NaLa2GaS5 (Cmc21) by DFT (r2SCAN) → energy of formation -1.9 eV/atom
BaLa2Ga6 (P6/mmm) by DFT (r2SCAN) → energy of formation -0.7 eV/atom
AuSiAs (R3m) by DFT (r2SCAN) → energy of formation -0.1 eV/atom
KScSiSe4 (P21/m) by r²SCAN+rVV10 → energy of formation -1.3 eV/atom
MgZn11Al (C2/m) by DFT (r2SCAN) → energy of formation 0.0 eV/atom
ZrPd6Sb (P4/mmm) by DFT (r2SCAN) → energy of formation -0.6 eV/atom
MgTc2O8 (P-3m1) by r²SCAN+rVV10 → energy of formation -1.8 eV/atom
RbK2OF (P21/m) by DFT (r2SCAN) → energy of formation -1.8 eV/atom
LiMgCl3 (C2/m) by DFT (r2SCAN) → energy of formation -2.1 eV/atom
Na2NiF5 (C2/c) by r²SCAN+U → energy of formation -2.5 eV/atom
Ca2MgPd3As4 (P-4m2) by DFT (r2SCAN) → energy of formation -0.8 eV/atom
Ba3NdIrO6 (R-3c) by DFT (r2SCAN) → energy of formation -2.6 eV/atom